Simulation summary

At the PET-OMat-S (machine-learned potential) level, NiCuIn (P3m1) shows a Voigt–Reuss–Hill shear modulus of 16.28 GPa, an E_VRH of 46.20 GPa, an elastic stiffness constant C11 of 100.8 GPa, an elastic stiffness constant C12 of 78.80 GPa, an elastic stiffness constant C13 of 93.48 GPa and an elastic stiffness constant C33 of 164.9 GPa.